According to HSE06 (partly with r2SCAN force constants) + T-matrix and Boltzmann transport, the point defect Nb_C in 4H-silicon carbide (4H, C(k) site, q = +1, off-center Nb, no phonon-carrier scattering, n_def = 1×10²⁰ cm⁻³) (remark: the same calculation in r2SCAN missed its lab check on dopants that give free carriers; the defect's scattering is probably a little low; from a small supercell, whose images affect the defect strongly) has an average phonon-defect scattering rate at 2 THz of 1.1 ns⁻¹, an average phonon-defect scattering rate at 3 THz of 9.6 ns⁻¹, an average phonon-defect scattering rate at 4 THz of 190 ns⁻¹, an average phonon-defect scattering rate at 6 THz of 250 ns⁻¹, an average phonon-defect scattering rate at 8 THz of 210 ns⁻¹ and an average phonon-defect scattering rate at 12 THz of 220 ns⁻¹.
According to HSE06 (partly with r2SCAN force constants) + T-matrix and Boltzmann transport, the point defect Ta_Zn in rhombohedral indium gallium zinc oxide (ZnInGaO4) [R3m, #160] (ordered approximant, net defect charge +3 e, 1×10²⁶ defects/m³, e-ph scattering omitted) (remark: the same calculation in r2SCAN missed its lab check on dopants that give free carriers; the defect's scattering is probably a little low; the real, disordered material conducts heat much less well) has an average phonon-defect scattering rate at 0.5 THz of 0.11 ns⁻¹, an average phonon-defect scattering rate at 1 THz of 2.2 ns⁻¹, an average phonon-defect scattering rate at 1.5 THz of 19 ns⁻¹, an average phonon-defect scattering rate at 2 THz of 220 ns⁻¹, an average phonon-defect scattering rate at 3 THz of 99 ns⁻¹ and an average phonon-defect scattering rate at 4 THz of 100 ns⁻¹.